DFT results

With r2SCAN+rVV10, we obtain for the (110) surface of CsMoO3 [P21/m] (8.0 Å film) a magnetic moment of 0.20 μB/atom.

With r2SCAN meta-GGA, we obtain for rhombohedral AlCoNiPt [R3m, No. 160] a magnetic moment of 0.57 μB/atom.

Calculations on Fe2Pt4Ni3 [C2/m] with DFT (PBEsol) yield a magnetic moment of 0.99 μB/atom.

Calculations on monoclinic Fe3NiPt2 [C2/m, No. 12] with HSE06 hybrid DFT yield a magnetic moment of 1.89 μB/atom.

With HSE06 hybrid DFT, we obtain for the (11-20) facet of trigonal Co2Fe2NiPt [P-3m1, No. 164] (8.1 Å thin film) (remark: doubtful: the cells may be in different spin or electronic states, so their differences needn't come from the stated change) a magnetic moment of 1.93 μB/atom.

With LDA+SOC, we obtain for the (100) facet of tetragonal Al4Fe3 [I4/mmm, No. 139] (4.5 Å thin film) a magnetic moment of 0.84 μB/atom.

Calculations on Ti4VGa3 [I4/mcm] with DFT (PBEsol) yield a magnetic moment of 0.15 μB/atom.

With DFT (PBEsol), we obtain for a slab cut parallel to the (001) plane of CoNi2 (around 12 Å thick, {111} surface in the parent cubic setting, substitutional Pt on the outermost Ni sites) a magnetic moment of 0.89 μB/atom.

Calculations on the (100) facet of tetragonal CoRuSc6 [I4/mmm, No. 139] (11.1 Å thin film) with DFT (PBEsol) yield a magnetic moment of 0.16 μB/atom.

Calculations on the (0001) facet of hexagonal CrRh3 [P6_3/mmc, No. 194] (6.3 Å thin film) with DFT (PBEsol) (remark: doubtful) yield a magnetic moment of 0.07 μB/atom.

Calculations on rhombohedral Co5CuNi [R3m, No. 160] with r2SCAN+rVV10 yield a magnetic moment of 1.41 μB/atom.

With DFT (PBEsol), we obtain for a slab cut parallel to the (110) plane of Au2MgMn (roughly 9 angstroms thick) a magnetic moment of 1.03 μB/atom.

Calculations on Sc6Fe3Zn3B2C [C2/m] with r2SCAN meta-GGA yield a magnetic moment of 0.12 μB/atom.

Calculations on the (100) facet of tetragonal Au4CrPd4 [I4/mmm, No. 139] (8.4 Å thin film) with HSEsol (remark: not the ground state) yield a magnetic moment of 0.44 μB/atom.

With r2SCAN meta-GGA, we obtain for the (001) surface of GdMnO3 [Pnma] (10.6 Å film) (remark: not the ground state) a magnetic moment of 2.20 μB/atom.

Calculations on a sheet of MnPt3O8 [R-3m] (2 layers) with PBEsol+SOC (remark: not the ground state) yield a magnetic moment of 0.25 μB/atom.

Calculations on monoclinic Fe4NiPd2Pt2 [C2/m, No. 12] with HSE06 hybrid DFT yield a magnetic moment of 1.68 μB/atom.

Calculations on the (100) surface of CoNi4Cu5 [C2/m] (6.2 Å film) with DFT (PBEsol) yield a magnetic moment of 0.38 μB/atom.

Calculations on the (010) surface of KMnF4 [P21/c] (7.7 Å film) with r2SCAN meta-GGA yield a magnetic moment of 0.67 μB/atom.

Calculations on orthorhombic BrClI10Mn4 [Imm2, No. 44] with HSE06 hybrid DFT yield a magnetic moment of 1.00 μB/atom.

Calculations on tetragonal thulium orthovanadate [I4_1/a, No. 88] with N12 yield a magnetic moment of 0.33 μB/atom.

Calculations on the (100) facet of orthorhombic EuHfS3 [Pnma, No. 62] (14.1 Å thin film) with DFT (PBEsol) yield a magnetic moment of 1.39 μB/atom.

With MS-PBEl, we obtain for monoclinic HfSe3TeV [Cm, No. 8] a magnetic moment of 0.22 μB/atom.

With HSE06 hybrid DFT, we obtain for the (100) facet of tetragonal LaNiO4Sr [I4mm, No. 107] (3.8 Å thin film) a magnetic moment of 0.14 μB/atom.

With DFT (PBEsol), we obtain for the (101) surface of MnFe2Ni3 [P4/mmm] (7.2 Å film) (remark: doubtful) a magnetic moment of 1.39 μB/atom.

Calculations on tetragonal Hf3Mn2Ru4Sc3 [I4/mmm, No. 139] with r2SCAN meta-GGA yield a magnetic moment of 0.40 μB/atom.

With HSE06+D3, we obtain for a 2D form of orthorhombic vanadium(IV) oxyfluoride [Imm2, No. 44] (thickness of 3 layers) a magnetic moment of 0.25 μB/atom.

With rev-vdW-DF2, we obtain for monoclinic MnPtS4 [P2/m, No. 10] (remark: doubtful: it relaxed to a cell whose proportions differ from the given one's by over 8%) a magnetic moment of 0.47 μB/atom.

With DFT (PBEsol), we obtain for the (001) surface of Mn5Fe2 [C2/c] (9.4 Å film) (remark: doubtful) a magnetic moment of 0.18 μB/atom.

With DFT (PBEsol), we obtain for the (010) facet of monoclinic CuHgO2 [C2/m, No. 12] (4.5 Å thin film) a magnetic moment of 0.08 μB/atom.

With r2SCAN-L, we obtain for orthorhombic C2CoPu [Amm2, No. 38] a magnetic moment of 1.20 μB/atom.

With r2SCAN meta-GGA, we obtain for a slab cut parallel to the (10-10) plane of Ni3V (ca. 8 Å thick, outermost nickel exchanged for cobalt) (remark: doubtful) a magnetic moment of 0.12 μB/atom.